First-principles data

Task: estimate the r²SCAN result for the (1 1 0) surface of Sr₂ZnSnN₂ (P4mm).
Answer: adsorption energy of intact NH₃ (r²SCAN) -0.56 eV

Q: What does r²SCAN give for the (0 0 1) surface of TaW₃B₄ (Pmm2)?
A: The adsorption energy of intact NH₃ (r²SCAN) is -1.23 eV.

Q: What does r²SCAN give for the (1 1 0) surface of Ga₄Al₁₂As₁₅Te (I-43m)?
A: The adsorption energy of intact NH₃ (r²SCAN) is -1.61 eV.

Q: What does r²SCAN give for the (1 3 0) surface of YCr₄C₄ (I4/m)?
A: The adsorption energy of intact NH₃ (r²SCAN) is -0.96 eV.

Task: estimate the r²SCAN result for the (10-1) surface of Ca2ZnGa (P21/m).
Answer: adsorption energy of intact NH₃ (r²SCAN) -0.77 eV

Q: What does r²SCAN give for the (1 0 0) surface of Ba₂CuO₃ (Immm)?
A: The adsorption energy of intact NH₃ (r²SCAN) is -0.52 eV.

Q: What does r²SCAN give for the (1 0 0) surface of HoNi₄In (F-43m)?
A: The adsorption energy of intact NH₃ (r²SCAN) is -1.07 eV.

Q: What does r²SCAN give for the (1 3 1) surface of Ti₆CN₅ (C2/m)?
A: The adsorption energy of intact NH₃ (r²SCAN) is -0.71 eV.

Task: estimate the r²SCAN result for the (10-11) surface of MgHfBi2 (P-3m1).
Answer: adsorption energy of intact NH₃ (r²SCAN) -0.95 eV

Q: What does r²SCAN give for the (0 1 0) surface of LiCa₂Ge₃ (Pnnm)?
A: The adsorption energy of intact NH₃ (r²SCAN) is -0.77 eV.

Q: What does r²SCAN give for the (0 0 1) surface of La₁₁Se₁₂S₄ (P-4)?
A: The adsorption energy of intact NH₃ (r²SCAN) is -0.91 eV.

Task: estimate the r²SCAN result for the (11-20) surface of SrCaLaIn₅As₆ (P3m1).
Answer: adsorption energy of intact NH₃ (r²SCAN) -1.09 eV

Q: What does r²SCAN give for the (100) surface of Ca4SnGe (P21/m)?
A: The adsorption energy of intact NH₃ (r²SCAN) is -0.81 eV.

Task: estimate the r²SCAN result for the (1 0 0) surface of ordered Ga₀.₂₅Al₀.₇₅As (P-43m).
Answer: adsorption energy of intact NH₃ (r²SCAN) -1.28 eV

Q: What does r²SCAN give for the (1 0 3) surface of La₄GeN₃ (P2₁/m)?
A: The adsorption energy of intact NH₃ (r²SCAN) is -0.95 eV.

Task: estimate the r²SCAN result for the (100) surface of Ba2BiO (I4/mcm).
Answer: adsorption energy of intact NH₃ (r²SCAN) -0.62 eV